First-principles data

r2SCAN meta-GGA gives a P-for-Se substitution in Cd1 Cu2 S2 Se2 Sn1 (Fmm2, No. 42) (on 1 of 8 sublattice sites) a calculated gap between filled and empty levels of 0.000 eV.
SCAN+rVV10 predicts that Bi3Sb3Se2Te7 (P3m1) has a calculated gap between filled and empty levels of 0.157 eV.
r2SCAN+rVV10 gives ordered PdSe₀.₅S₁.₅ (Pc, No. 7) a calculated gap between filled and empty levels of 0.090 eV.
DD-r2SCANH predicts that Si substituting for S in GaS (R-3m) (1 in 14) has a calculated gap between filled and empty levels of 1.327 eV.
HSE06+D3(BJ) predicts that an I-for-Br substitution in Br1 Cl3 W1 (C2/m, No. 12) (on 1 of 6 sublattice sites) has a calculated gap between filled and empty levels of 1.075 eV.
rSCAN gives a neutral H interstitial in Ge3 Si1 Sn3 (Cm, No. 8) (simulation box of 42 atoms) a calculated gap between filled and empty levels of 0.000 eV.
optB88-vdW predicts that an Al-for-Pb substitution (site 2 of 4) in Hg1 Pb7 Te8 (Pmmm, No. 47) (on 1 of 14 sublattice sites) has a calculated gap between filled and empty levels of 0.000 eV.
DSH gives a Ti-for-Mg substitution in antifluorite magnesium germanide (on 1 of 32 sublattice sites) (remark: doubtful) a calculated gap between filled and empty levels of 0.185 eV.
HSE06 hybrid DFT gives a Pb-for-Sn substitution in Au1 Ca1 La1 Sn1 (F4̄3m, No. 216) (on 1 of 8 sublattice sites) a calculated gap between filled and empty levels of 0.000 eV.
DFT (PBEsol) predicts that a neutral Zn interstitial in Pd3ZnO6 (Cmmm) (40-atom cell) has a calculated gap between filled and empty levels of 0.000 eV.
PBEsol+D3 gives a Sn-for-Al substitution in Al2 Mg2 Se5 (P3̄m1, No. 164) (on 1 of 8 sublattice sites) (remark: doubtful: the moment doesn't fit the electron count, so bands are partly filled on this k-mesh) a calculated gap between filled and empty levels of 0.000 eV.
sX-LDA predicts that a neutral N vacancy in C3 N1 (Cmmm, No. 65) (simulation box of 32 atoms) has a calculated gap between filled and empty levels of 0.161 eV and a net spin moment of the cell of 3 μB.